First-principles data

r2SCAN+U run on Sr2Fe(BO3)2 [C2/m] (remark: has imaginary modes; without LO-TO splitting) finished: highest zone-center phonon = 1269 cm-1